r2SCAN+U run on YCoO3 [Pnma] finished: modulus of rigidity = 111 GPa, E-modulus = 285 GPa
DFT (r2SCAN) run on Ga₃YO₆ [Pna2₁, orthorhombic] finished: E_f = -2.49 eV per atom
DFT (r2SCAN) run on NbAlMg₂O₆ [Pna2₁, orthorhombic] finished: calculated density = 4.12 g cm⁻³, decomposition energy ΔE_d (compound minus competing phases) = 31 meV per atom, cohesive energy per atom = 6.11 eV per atom
hybrid DFT (HSE06) run on RuLu₂O₅ [C2/m, monoclinic] finished: computed minimum direct band gap = 1.99 eV, calculated density = 8.77 g cm⁻³